{"compound": "NbRhNi", "space_group": "Amm2", "method": "DFT-r2SCAN", "electronic DOS in a window of about ±0.4 eV centered on the Fermi energy [states/eV per atom]": 0.666}
{"compound": "scandium indium nitride (ScIn4N5)", "space_group": "I4/m, No. 87", "method": "MACE-MPA-0 (machine-learned potential)", "bulk elastic modulus [GPa]": 173}
{"compound": "yttrium nickel phosphide (YNiP2)", "space_group": "I-4m2, No. 119", "system": "Te_P, 1-in-18 replacement", "method": "DFT (LDA)", "remark": "doubtful: it includes the strain energy of another functional's geometry", "substitutional energy [eV]": 1.28}
{"compound": "gamma-germanium nitride", "space_group": "Fd-3m, No. 227", "method": "DFT (LDA)", "remark": "doubtful: it includes the strain energy of another functional's geometry", "formation enthalpy [eV/atom]": -0.33, "experiment": "Ge3N4 (phase not stated): formation enthalpy -61.9 kJ/mol (298 K)"}
{"compound": "Y-Cu-Zn-Al compound YCuZnAl2", "space_group": "I4mm, No. 107", "system": "neutral V_Zn, 25-site supercell, all Δμ = 0 relative to the elemental phases", "method": "MACE-MPA-0 (machine-learned potential)", "E_f [eV]": 1.34}
{"compound": "BaPd2Au", "space_group": "R-3m", "system": "(11-20) surface, 6.9 Å film", "method": "SCAN+rVV10", "remark": "doubtful: it includes the strain energy of another functional's geometry", "surface energy per unit area [J/m2]": 1.14}
{"compound": "Pt-Pd-In compound Pt4Pd5In4", "space_group": "P-1, No. 2", "system": "neutral V_Pt (site 1 of 2), 26-site supercell, all Δμ = 0 relative to the elemental phases", "method": "PET-OMAD-S (machine-learned potential)", "E_f [eV]": 0.90}
{"compound": "KCuS", "space_group": "Pnma", "system": "I substituting for S, 1 in 8", "method": "HSE12s", "theoretical largest gap near EF [eV]": 1.746, "theoretical electronic gap between occupied and empty levels [eV]": 0.706, "M_tot per cell [Bohr magnetons]": 0.999, "maximum local spin moment [Bohr magnetons]": 0.111}
{"compound": "Au8AgIn2", "space_group": "Immm", "system": "(001) surface, 5.9 Å film", "method": "WC", "work function φ [eV]": 4.61}
{"compound": "Ir-Ni compound IrNi", "space_group": "I41/amd, No. 141", "system": "(001) surface, 11.2 Å thick", "method": "MS-B86bl", "surface energy per unit area [J/m2]": 3.20}
{"compound": "nickel germanide (NiGe4)", "space_group": "P4/nbm, No. 125", "system": "(101) surface, 7.6 Å thick", "method": "DFT-PBEsol", "remark": "doubtful", "electronic DOS in a window of about ±0.2 eV centered on the Fermi energy [states/eV per atom]": 0.308}
{"compound": "Y-Au-Ga compound YAu2Ga2", "space_group": "P4/nmm, No. 129", "system": "(100) surface, 8.5 Å thick", "method": "r2SCAN+SOC", "remark": "doubtful: the cells may differ in a second way, such as a distortion that only some of them made, so their differences needn't come from the stated change", "work function φ [eV]": 4.08}
{"compound": "barium silver oxide (Ba2AgO4)", "space_group": "I4/mmm, No. 139", "system": "(001) surface, 6.4 Å thick", "method": "r2SCAN+rVV10", "remark": "doubtful: it includes the strain energy of another functional's geometry", "surface energy per unit area [J/m2]": 0.65}
{"compound": "HfTaSe2Te2", "space_group": "P2/m, No. 10", "method": "DFT (LDA)", "electronic DOS in a window of about ±0.2 eV centered on the Fermi energy [states/eV per atom]": 0.459}
{"compound": "Nb-Ni compound Nb2Ni7", "space_group": "C2/m, No. 12", "system": "(001) surface, 5.9 Å thick", "method": "r2SCAN+rVV10", "remark": "doubtful", "electronic DOS in a window of about ±0.2 eV centered on the Fermi energy [states/eV per atom]": 1.040}
{"compound": "scandium manganese arsenide (Sc6MnAs2)", "space_group": "P-62m, No. 189", "system": "neutral H_i, supercell size: 27 atoms", "method": "DFT-HSE06", "electronic DOS in a window of about ±0.4 eV centered on the Fermi energy [states/eV per atom]": 0.594}